Compound & Case & Functional & Remark & ΔG°(25 °C) [kJ mol⁻¹] \\
\hline
aqueous conversion of [YCl2(OH)(H2O)4] (pentagonal bipyramidal, singlet) to [YCl2(OH)(H2O)5] (dodecahedral, singlet) & balanced by liquid water & ωB97M-V/SMD//B3LYP-D4 with no outer waters & not checked against measurements & 4.3 \\
the aqueous conversion of [Sb(H2PO4)(OH)2(H2O)2] (roughly square pyramidal, singlet, ligand bound by 1 phosphoryl O, protonated at phosphoryl O ×2) to [Sb(H2PO4)(OH)2(H2O)] (seesaw, singlet, ligand bound by 1 phosphoryl O, protonated at phosphoryl O ×2) & balanced by liquid water; ligand, in any protonation state: phosphate & LC-ωPBE-D3(BJ)/SMD//B3LYP-D4 with no outer waters & not checked against measurements & -6.1 \\
the aqueous conversion of [Ta(C3H6NO3)(OH)4] (octahedral, singlet, ligand bound by 1 alcohol O and 1 carboxyl O, protonated at amine N) to [Ta(C3H5NO3)(OH)3(H2O)] (pentagonal bipyramidal, singlet, ligand bound by 1 alcohol O, 1 amine N and 1 carboxyl O) & balanced by liquid water; ligand, in any protonation state: L-serinate & LC-ωPBE-D3(BJ)/SMD//B3LYP-D4 with no outer waters & not checked against measurements & 15.9 \\
the aqueous conversion of [B(C2O4)(OH)(H2O)] (tetrahedral, singlet, ligand bound by 2 carboxyl O) to [B(C2HO4)(OH)2] (trigonal planar, singlet, ligand bound by 1 carboxyl O, protonated at carboxyl O) & balanced by liquid water; ligand, in any protonation state: oxalate & LC-ωPBE-D3(BJ)/SMD//B3LYP-D4 with no outer waters & not checked against measurements & 17.3 \\